First-principles data

Compound	Symmetry	System	Theory	Result
B3EuH12	Fm-3c, cubic	151Eu Mössbauer resonance	DFT (r2SCAN)	isomer shift against EuF3 (Eu) 0.1 mm/s
LaNi2Ga3	P6/mmm	-	DFT (r2SCAN)	width of hyperbolic range 0.00 eV; mean interband ε2 from 800 to 2500 nm 17